Calculated properties

[r2SCAN] Cd1 Ga1 S1 Sb1 (Pmn2_1, #31): net magnetization = 0.0 μB/atom
[HSE06+D3] Sc2CI2 (R-3m): net magnetization = 0.0 μB/atom